DFT results

When HCOOH* → HCO* + OH* on Mo(110) is calculated with harmonic transition-state theory on optB88-vdW//rev-vdW-DF2 (remark: the same calculation in rev-vdW-DF2 missed its lab check on barriers), the log10(kf/s⁻¹) at 200 °C is 11.3, the log10(kf/s⁻¹) at 300 °C is 11.7, the log10(kf/s⁻¹) at 400 °C is 12.0, the log10 of the backward rate constant in site⁻¹ s⁻¹ at 300 °C and unit coverages is -2.2 and the log10 of the reaction probability per gas-surface collision at 300 °C is 0.0.
When the reaction NH2N* → NH2* + N* on Ru(0001) is calculated with harmonic transition-state theory on optB88-vdW//rev-vdW-DF2 (remark: the same calculation in rev-vdW-DF2 missed its lab check on barriers), the log10(kf/s⁻¹) at 200 °C is 9.0, the log10(kf/s⁻¹) at 300 °C is 9.8, the log10(kf/s⁻¹) at 400 °C is 10.3 and the log10 of the backward rate constant in site⁻¹ s⁻¹ at 300 °C and unit coverages is -4.9.
We ran harmonic transition-state theory on RPBE//rev-vdW-DF2 on HCOOH* → COOH* + H* on Rh(111) (remark: the saddle is mainly another motion than the bond's breaking) and found that its log10(kf/s⁻¹) at 200 °C is 6.5, its log10(kf/s⁻¹) at 300 °C is 7.6, its log10(kf/s⁻¹) at 400 °C is 8.3, its log10 of the backward rate constant in site⁻¹ s⁻¹ at 300 °C and unit coverages is 3.7 and its log10 of the reaction probability per gas-surface collision at 300 °C is -8.4.